Simulation summary

Compound & Space group & System & Theory & Remark & Result \\
\hline
Cs2KMoBrCl5 & I4mm & - & r2SCAN meta-GGA & - & atomic volume 32.6 A^3/atom \\
Ag6SnSb & P-6m2, #187 & - & r2SCAN meta-GGA & - & formation energy 0.04 eV per atom \\
TaWMo4RuIr & Pmm2, #25 & - & TPSS & doubtful: it includes the strain energy of another functional's geometry & formation energy -0.06 eV per atom \\
Zr6C2N & - & (101)-cut slab, about 10 Å thick ({301} on the underlying tetragonal axes) & DFT (PBEsol) & - & cell length a 5.424 angstrom; b lattice parameter 11.37 angstrom; nearest-neighbor distance averaged over all atoms 2.204 angstrom; out-of-plane distance between the outermost atoms 7.894 angstrom \\
Mo4InGeC2 & P-6m2 & Cl substituting for C, 1 in 8 & rev-vdW-DF2 & - & electronic density of states near the Fermi level (within about 0.4 eV) 0.576 states/eV per atom \\
HfZrCu2Sn4 & P4mm, #99 & - & HSE06 hybrid DFT & - & electronic density of states near the Fermi level (within about 0.4 eV) 0.340 states/eV per atom \\
Sn2PtS5Se & - & neutral S-site vacancy (site 3 of 5) in a sheet, 27-atom cell, from the pure elements & DFT (PBEsol) & - & energy of formation 1.97 eV \\
Pb3O4 & P42/mbc & P substituting for O (site 2 of 2), 1 in 16 & DFT (PBEsol) & - & substitution energy 3.97 eV \\